Pb3Ge2Te5 in R-3m (+2% biaxial strain in the (10-10) plane) was studied in PBEsol, where its volume per atom equals 30.9 Å^3/atom.
Within PET-OMAD-S (machine-learned potential), Pb4SSe3 in I4/mmm, No. 139 ([001] axis strained uniaxially by +2.25%) is found to have a volume per atom of 28.3 Å^3/atom.
Within PBEsol, In2PSb in R3m, No. 160 (pressure: 2 GPa) is found to have a volume per atom of 29.4 Å^3/atom.
MgZn4O5 in I-4, No. 82 (ε_biax = -2% in the (001) plane) was studied in rigid-ion Morse (force field), where its volume per atom equals 11.6 Å^3/atom.
Within LDA, NiAs-type nickel bismuthide ([0001] axis strained uniaxially by -2%) is found to have a volume per atom of 18.3 Å^3/atom.
Within PBEsol, CsFe2SiAs in I4mm, No. 107 (AFM stacking of FM (100) layers) is found to have a volume per atom of 22.1 Å^3/atom.
Sr2ZrSnO6 in I4/m, No. 87 was studied in PBE, where its volume per atom equals 14.2 Å^3/atom.
SnGe2 in C2/m was studied in PBE+D3, where its volume per atom equals 27.9 Å^3/atom.
InGaPSb in Pmm2, No. 25 was studied in SevenNet-l3i5 (machine-learned potential), where its volume per atom equals 28.0 Å^3/atom.
Cd2ZnCl6 in C2/m, No. 12 (ε_biax = -0.8% in the (010) plane) was studied in PBE+D3(BJ), where its volume per atom equals 23.6 Å^3/atom.
ZrCoBi in F-43m, No. 216 ([110] axis strained uniaxially by +0.75%) was studied in LDA, where its volume per atom equals 19.0 Å^3/atom.
Within SevenNet-l3i5 (machine-learned potential), Pb2CuTeO6 in I4/m, No. 87 (ε_biax = +2% in the (001) plane) is found to have a volume per atom of 13.4 Å^3/atom.